DFT results

1. La on the Hf sublattice paired with a missing O atom at the 180° ferroelectric domain wall on (100) in polar orthorhombic (Pca2₁) HfO2, tetragonal mode flipped across the wall, polar layers aligned, charge state +1, fractional positions (0, 0, 0) and (-0.25, -0.25, 0.25) in the non-polar parent cell, O site of coordination 3, 1 defect per 51 Å² of wall: PBEsol on r²SCAN+rVV10 geometries (remark: not checked against measurements; the wall slides freely from some places; the wall is held partway through a step, so it depends on the defects' spacing; uncorrected for its images' field, which can attract the wall) binding energy between defect and domain wall, E_b > 0 for attraction 1.018 eV